Computed values

Compound  Symmetry  Method  Result
ordered Ge0.5Si0.5HCl3  Cm  r2SCAN+rVV10  E_f -1.00 eV/atom
La3TeS2Br3  P2_1/m  r2SCAN+D4  magnetic moment per atom 0.00 Bohr magnetons per atom